First-principles data

BaHgPF (P4/nmm) by r²SCAN+rVV10 → net moment 0.0 μB/atom